First-principles data

Formula & Case & Method & Remark & Hirshfeld magnetic moment of Nb [μB] & M_tot [μB] \\
\hline
one niobium atom on an unsupported 1T-TiS₂ monolayer with two sulfur vacancies, one on each side, at the closest possible distance & at its adsorption site & r²SCAN+rVV10 & the spin state depends on the k-mesh & 0.16 & 0.02 \\
one niobium atom on an unsupported 1T-HfSe₂ monolayer with two selenium vacancies, one on each side, at the closest possible distance & at the energy maximum along the penetration reaction coordinate & r²SCAN+rVV10 & the spin state depends on the k-mesh & 0.72 & 1 \\